First-principles data

Calculations on [Ru(C$_{2}$H$_{5}$O$_{7}$P$_{2}$)(OH)(H$_{2}$O)$_{3}$]⁻ dissolved in water (octahedral, doublet, ligand bound by 2 phosphoryl O, protonated at alcohol O and phosphoryl O; ligand, in any protonation state: 1-hydroxyethane-1,1-diphosphonate) with B3LYP-D4/C-PCM with 12 explicit outer waters yield a mean bond length from Ru to the ligand's phosphoryl O of 2.057 Å, a mean bond length from Ru to hydroxide of 1.959 Å, a mean bond length from Ru to water of 2.103 Å, a number of hydrogen bonds donated to the outer waters of 5 and a number of hydrogen bonds accepted from the outer waters of 9.